{"compound": "CaZrIr2Al", "space_group": "No. 119", "method": "HSE12s", "calculated energy band gap [eV]": 0.00}
{"compound": "SrPd2In", "space_group": "P63/mmc", "system": "+1% uniaxial strain along [11-20]", "method": "PBEsol", "calculated energy band gap [eV]": 0.00}
{"compound": "RbCsAg3AuSb2", "space_group": "Cm", "method": "HSE06", "calculated energy band gap [eV]": 1.42}
{"compound": "TiZnB", "space_group": "No. 164", "method": "PBEsol+DMFT", "calculated energy band gap [eV]": 0.00}